| Compound | System | Functional | d_min(Ir-Ir) in the cluster [angstrom] | Shortest interatomic distance to F in the surface [angstrom] | Σq_Bader over the cluster atoms [e] | sum of the Hirshfeld spin moments of the cluster atoms [μ_B] | Adhesion energy relative to the free cluster frozen in its supported geometry (positive = bound) [eV] |
|---|---|---|---|---|---|---|---|
| Ir_5/α-Al2O3(0001) (fluorinated surface, 15.3 bridging F nm⁻²) | lowest-energy non-flat-lying structure | r2SCAN+rVV10 | 2.33 | 2.51 | 0.04 | 6.9 | 0.76 |